First-principles data

PBE predicts that Ti<sub>3</sub>Hf<sub>2</sub>O<sub>10</sub> [R-3m, #166] has a V/N of 10 Å^3/atom.
PBE+U predicts that CrFeLi<sub>2</sub>F<sub>7</sub> [Imm2, #44] has an enthalpy of formation of -2.9 eV per atom.
LDA predicts that CuPdLi [Imma, #74] has a DOS within ~0.2 eV of E<sub>F</sub> of 0.337 states/eV per atom.
PBE predicts that Sc<sub>2</sub>GaBN<sub>4</sub> [Pm, #6] (remark: doubtful) has an orientationally averaged effective hole mass (harmonic average) of 0.984 m_0.
MACE-MPA-0 (machine-learned potential) predicts that Co<sub>6</sub>WTa [P-6m2, #187] has a V/N of 12 Å^3/atom.
PBE+D3(BJ) predicts that CsK3Cl4 [R-3m] (-1.6% uniaxial strain along [11-20]) has an average electron effective mass of 0.44 m_0.
WC gives GeZrO<sub>3</sub> [Pm-3m, #221] a calculated bandgap of 1.4 eV.
MACE-MPA-0 (machine-learned potential) gives BaSiO<sub>3</sub> [Amm2, #38] (remark: without LO-TO splitting) a highest optical phonon frequency at Γ of 934 cm-1.